Calculated properties

amorphous In-Zn mixed oxide with a molar In-to-Zn ratio of 5:1, O atom (bonded to 3 In and 1 Zn; 2.96 Å from the defect) at two interstitial H from a split H2 (charge 0; as one H on metal and a hydroxyl; the metals nearest to either H are In at 1.8 Å, Zn at 2.3 Å, Zn at 2.4 Å, In at 2.8 Å and In at 2.8 Å)
functional: LAK on r2SCAN geometries
remark: such values missed their lab check; a learned potential made the glass
nuclear quadrupole coupling constant C_Q of ¹⁷O: 2.24 MHz

(10-10) surface of AlN with one NH2 group bonded to each outermost aluminum and one hydrogen atom to each outermost nitrogen, band of the antisymmetric Al-N stretch of NH bonded to three Al (9 modes per cell), 0.9 nm² per periodic cell
functional: GGA-PBEsol
remark: not checked against measurements
surface-normal component of the infrared intensity per cell: 5.2 km/mol

Cu (copper) [Fm-3m], complex of two tantalum atoms replacing two copper atoms, separated by 2.68 Å, their lattice sites by 2.53 Å, 4 host atoms adjacent to both, 108-site supercell
functional: PBEsol on rescaled r2SCAN geometries
remark: the same calculation in r2SCAN missed its lab check on indium's pairs in Cu and Ag; the interaction reaches far, so further shells and periodic images may matter
binding energy (positive for attraction): 0.173 eV

single Bi adatom on bare CoSi2(111), ending in a Si-Co-Si trilayer, unreacted adsorbed state
functional: r2SCAN+rVV10
remark: this method missed its lab check
binding energy relative to the free atom (positive = bound): 3.80 eV

Al7 B1 N8 [Cm], point defect Pb_B, atomically ordered alloy, each species in equilibrium with its pure elemental phase
functional: rev-vdW-DF2 with HSE06 band edges
remark: not converged with the cell's size; not checked against measurements
formation energy for EF in the middle of the band gap: 3.77 eV
favored charge state for the Fermi level at the gap center: 1 e

Al(CH3CH(CH2)CH3)3 adsorbed on Al-terminated θ-CuAl2(001) precovered with 2.7 (Cp) per nm², 1.83 nm² cell
functional: rev-vdW-DF2
net Bader charge of the adsorbate: -0.02 e
Δφ on adsorption: 0.36 eV
maximum harmonic vibrational wavenumber of the adsorbate: 3023 1/cm

Si(111), with one OH on each top Si atom, ordered monolayer of the silanetriol C12H28O3Si (O-H* + R-Si(OH)3 → O-Si(OH)2R* + H2O, R = dodecyl), 3.13 molecules per nm², 2 per cell
functional: rev-vdW-DF2
remark: not checked against measurements; the silanes aren't cross-linked
monolayer formation energy per molecule from the uncoated substrate and the vapor (negative values favorable): -1.88 eV
energy change per unit area on reaction of the gas with the uncoated surface (negative if energy is released): -5.9 eV/nm²

low-density non-crystalline InGaZnO4 (mass density 5.24 g/cm³), Zn atom (bonded to 4 O; 3.02 Å from the defect) at an O vacancy with one H 2.1 Å away (charge -1; as H on metal; the missing O was bonded to 2 Ga and 1 Zn; the metals nearest to the vacant site are Ga at 1.4 Å, Ga at 1.4 Å, Zn at 1.9 Å, Ga at 3.8 Å and In at 3.8 Å)
functional: LAK on r2SCAN geometries
remark: such values missed their lab check; a learned potential made the glass; metals trap two of the electrons, and in HSE06 such forms are almost never as stable as charge +1; the sign means little, as η is near 1
QCC C_Q for Zn-67: 24.3 MHz

HfSiO4 (hafnium(IV) silicate) [I41/amd], B_Si-P_Si associate, charge 0, atom: O with 1 P at 1.54 Å and 2 Hf at 2.22 to 2.32 Å, 1.5 Å from the defect
functional: r2SCAN ΔSCF
remark: such values missed their lab check
O 1s BE shift vs. pristine crystal: 1.19 eV
initial-state contribution to the O 1s core-level shift relative to the perfect crystal: 1.02 eV
screening contribution to the O 1s binding-energy shift with respect to the pristine crystal: 0.17 eV

amorphous In-Ga-Zn oxide (In:Ga:Zn = 2:1:1), O atom (bonded to 2 In and 1 Ga; 2.02 Å from the defect) at two interstitial H from a split H2 (charge 0; as one H on metal and a hydroxyl; the metals nearest to either H are In at 1.7 Å, Zn at 2.5 Å, Ga at 2.6 Å, In at 2.6 Å and Ga at 3.0 Å)
functional: LAK on r2SCAN geometries
remark: such values missed their lab check; a learned potential made the glass; the structure isn't a minimum in HSE06
nuclear quadrupole coupling constant C_Q of ¹⁷O: 2.46 MHz

gas-phase ion-pair formation e⁻ + Hf(OMe)4(OMe2) → Hf(OMe)3(OMe2)⁺ + OCH3⁻ + e⁻
functional: r2SCAN-D4//ωB97X-D3(BJ)
remark: not checked against measurements
minimum energy thermochemically required for the reaction at 0 K: 7.63 eV

clean Ru(0001) surface, band of the antisymmetric C-H stretch of CH3 bonded to N (2 modes per cell) at the reacting site after the step NMe2* → NMe* + CH3* (earlier: NMe2 is adsorbed alone), 1.0 nm² per periodic cell
functional: r2SCAN+rVV10
remark: such values missed their lab check in r2SCAN+rVV10; the product may have lower forms
position of the band's lowest-lying mode in the harmonic approximation: 3056 1/cm
ω_harm (highest mode of the band): 3067 1/cm

bare Ni(111), N atom (in C6H18N3Ti; bonded to 2 C and Ti; one of 2 alike) of the adsorbed product of the step Ti(NMe2)4 → Ti(NMe2)3* + NMe2*, coverage 1.20 per nm²
functional: PBEsol ΔSCF on r2SCAN+rVV10 geometries
remark: not checked against measurements; the product may have lower forms; the hole is probably overscreened in this small cell
N 1s binding energy shift with respect to N bound to 2 C and one Ti in gas-phase TDMAT (work function of the adsorbate-free surface added): 0.29 eV

MgO [Fm-3m], C on O's site next to a vacancy of O, in the lowest form on its migration path
functional: r²SCAN
remark: a rival form or path lies close; not checked against measurements
relaxation volume for q = -2, EF at the VBM: 17.2 Å3
ΔV_rel (q = -2, EF = EC): -2.4 Å3

reaction Al(CH3)2Cl* → Al(CH3)Cl* + CH3* on Al/Ni-terminated NiAl(110) precovered with 3.2 PF3 per nm², slab cell with a surface area of 0.94 nm²
functional: r2SCAN+rVV10//rev-vdW-DF2
remark: the same calculation in rev-vdW-DF2 missed its lab check on clean surfaces' barriers
Ea,app (from the gas-phase reactant): -0.81 eV
ΔEa,app (covered − clean), with gas-phase reference states: 0.21 eV

zinc-blende gallium monoarsenide, point defect Cr_Ga, energetically preferred configuration in each charge state
functional: HSE
remark: a charge isn't stable at this strain
formation energy shift for q = +1 at EF = EV under -2% in-plane biaxial strain on (001), energetically preferred orientation: 78 meV
formation energy shift for q = +1 at EF = EV under +2% in-plane biaxial strain on (001), energetically preferred orientation: 107 meV